Simulation summary

- Pb3S2Se [P-3m1], (11-20) surface, 6.3 Å film: LAK (remark: doubtful: it includes the strain energy of another functional's geometry) surface energy σ 0.6 J m⁻²
- L10 PdNi, (110) surface plane, 3.8 Å film: EAM (force field) surface energy σ 1.7 J m⁻²
- MgAg2 [Immm], (001) surface, 13.3 Å film: PBE (remark: doubtful: it includes the strain energy of another functional's geometry) surface energy σ 1.0 J m⁻²
- pyrite IrO2, (001) surface plane, 7.3 Å film: r²SCAN surface energy σ 2.1 J m⁻²
- MgCdZn2O4 [Amm2], (010) surface, 8.0 Å film: PET-MAD-S 1.6 (machine-learned potential) surface energy σ 2.3 J m⁻²
- NaAuPb intermetallic [Fmmm, no. 69], (110) surface plane, 9.8 Å film: PET-OMAD-S (machine-learned potential) surface energy σ 0.5 J m⁻²
- hcp Co [P63/mmc, no. 194], (0001) surface plane, 6.0 Å film: SevenNet-0 (machine-learned potential) surface energy σ 1.9 J m⁻² [experiment: Co (β (HCP), P63/mmc): mean surface energy 2.1 J/m²]
- Zn5S2Se2Te [Imm2, no. 44], (100) surface plane, 6.0 Å film: r2SCAN+D3(BJ) (remark: doubtful: it includes the strain energy of another functional's geometry) surface energy σ 0.6 J m⁻²
- B2 SrCd, (110) surface plane, 11.2 Å film: SevenNet-0 (machine-learned potential) surface energy σ 0.3 J m⁻²
- Si3C [R3m, no. 160], (11-20) surface plane, 4.9 Å film: r²SCAN surface energy σ 1.2 J m⁻²
- BeZn2S2Te [Imm2, no. 44], (010) surface plane, 7.8 Å film: PBE surface energy σ 0.4 J m⁻²
- ScAlN2 (scandium aluminum nitride) [R-3m, no. 166], (11-20) surface plane, 9.1 Å film: optB88-vdW (remark: doubtful: it includes the strain energy of another functional's geometry) surface energy σ 2.9 J m⁻²
- C54 TiSi2 [Fddd], (001) surface, 10.7 Å film: BLYP (remark: doubtful: it includes the strain energy of another functional's geometry) surface energy σ 1.3 J m⁻²
- NbSiAs [P4/nmm, no. 129], (100) surface plane, 6.9 Å film: PET-MAD-S 1.6 (machine-learned potential) surface energy σ 2.0 J m⁻²
- In5P3As2 [Cm, no. 8], (010) surface plane, 8.6 Å film: PET-MAD-S 1.6 (machine-learned potential) surface energy σ 0.6 J m⁻²
- Zn2SO [P4/mmm, no. 123], (110) surface plane, 4.7 Å film: MACE-MPA-0 (machine-learned potential) surface energy σ 0.0 J m⁻²
- fluorite-type PtAl2, (111) surface plane, 6.8 Å film: PBEsol surface energy σ 1.3 J m⁻²
- β-WP2, (010) surface plane, 16.8 Å film: PET-MAD-S 1.6 (machine-learned potential) surface energy σ 1.4 J m⁻²
- rocksalt NaF, (001) surface plane, 6.8 Å film: PBE (remark: doubtful: it includes the strain energy of another functional's geometry) surface energy σ 0.2 J m⁻²
- MgZr2O5 (magnesium zirconium oxide) [Cmcm, no. 63], (001) surface plane, 15.6 Å film: PW91 (remark: doubtful: it includes the strain energy of another functional's geometry) surface energy σ 1.4 J m⁻²
- B1 BaSe, (110) surface plane, 4.7 Å film: r²SCAN (remark: doubtful: it includes the strain energy of another functional's geometry) surface energy σ 0.6 J m⁻²
- α-Pt2Si, (100) surface plane, 9.8 Å film: LDA (remark: doubtful: it includes the strain energy of another functional's geometry) surface energy σ 2.0 J m⁻²
- PtNiGe2 (platinum nickel germanide) [Pmn21, no. 31], (100) surface plane, 3.6 Å film: WC (remark: doubtful: it includes the strain energy of another functional's geometry) surface energy σ 1.2 J m⁻²
- Y4AgHg2In [R-3m], (11-20) surface, 5.2 Å film: r²SCAN surface energy σ 1.0 J m⁻²
- Nb3Te4 (niobium telluride) [P63/m, no. 176], (0001) surface plane, 5.5 Å film: PBE surface energy σ 0.7 J m⁻²
- IrPtSi2 [Pmn21], (100) surface, 7.1 Å film: WC (remark: doubtful: it includes the strain energy of another functional's geometry) surface energy σ 2.1 J m⁻²
- rocksalt CdSe, (001) surface plane, 8.6 Å film: PBEsol+D3(BJ) (remark: doubtful: it includes the strain energy of another functional's geometry) surface energy σ 0.7 J m⁻²
- Au3In2Sb (gold indium antimonide) [C2/m, no. 12], (010) surface plane, 5.2 Å film: PBE (remark: doubtful: it includes the strain energy of another functional's geometry) surface energy σ 0.4 J m⁻²
- Si2CGe [P3m1, no. 156], (11-20) surface plane, 6.9 Å film: PET-OMat-S (machine-learned potential) surface energy σ 0.4 J m⁻²
- Pb2ZrTiO6 (lead zirconium titanium oxide) [Amm2, no. 38], (010) surface plane, 8.0 Å film: BLYP (remark: doubtful: it includes the strain energy of another functional's geometry) surface energy σ 0.5 J m⁻²
- Mo [Im-3m], (111) surface, 5.4 Å film: r²SCAN (remark: doubtful: it includes the strain energy of another functional's geometry) surface energy σ 3.3 J m⁻² [experiment: Mo (bcc, Im-3m): mean surface energy 2.2 J/m²]
- ferroelectric orthorhombic ZrO2, (100) surface plane, 10.5 Å film: r²SCAN (remark: doubtful: it includes the strain energy of another functional's geometry) surface energy σ 1.5 J m⁻² [experiment: ZrO2 (amorphous): mean surface energy 0.7 J/m² (surface enthalpy, derived from calorimetric data)]